Formula & Symmetry & System & Method & Remark & Result \\
\hline
Fe3Pt & I4/mmm & (100) surface, 3.7 Å film & r2SCAN & - & work function 4.46 eV \\
Ag$_5$Al & Pmmn & neutral missing Ag atom (site 1 of 3), simulation box of 24 atoms & optPBE-vdW & - & density of states within about 0.4 eV of the Fermi level 0.309 states/eV per atom \\
Ti$_2$WAl & Fm-3m & Hf atom occupying a Ti lattice site, 1 out of 16 & TM & doubtful: it includes the strain energy of another functional's geometry & substitution energy 0.36 eV \\
PtBiSe(001) surface & P2$_1$3 & t$_{film}$ = 6.4 Å & r2SCAN+SOC & - & electron affinity 4.42 eV \\
B11 TiAu & P4/nmm & Bi substituting for Au, 25% Bi & PBEsol & - & density of states within about 0.4 eV of the Fermi level 0.996 states/eV per atom \\
InSnBr$_3$(0001) surface & R-3 & t$_{film}$ = 14.2 Å & HLE17 & - & electron affinity 3.20 eV \\
CaMgY2Au4 & R-3m & Cd substituting for Ca, 1 in 4 & WC & - & density of states within about 0.4 eV of the Fermi level 0.549 states/eV per atom \\
Nb$_4$Ir$_4$Ga$_2$BiSb & I-4 & - & LDA & doubtful: it includes the strain energy of another functional's geometry & energy of mixing from Nb2Ir2GaBi and Nb2Ir2GaSb in the I-42d structure 1.470 meV/atom \\
CrNi$_3$ & P6$_3$/mmc & neutral missing Cr atom, 24-atom supercell, Ni-rich conditions & PBEsol & - & defect formation energy 1.37 eV \\
In$_2$PbF$_4$ & - & neutral Pb-on-In antisite defect in a sheet, simulation box of 28 atoms & HISS & - & calculated gap between filled and empty levels 0.000 eV; largest spin moment on one atom 0.107 μB \\
W$_2$CoPt$_5$ & Amm2 & - & r2SCAN & - & density of states within about 0.4 eV of the Fermi level 0.731 states/eV per atom \\
Mn$_8$FeNi$_3$As$_4$ & P-43m & - & PET-OMat-S (machine-learned potential) & - & volume 12.1 Å³ per atom \\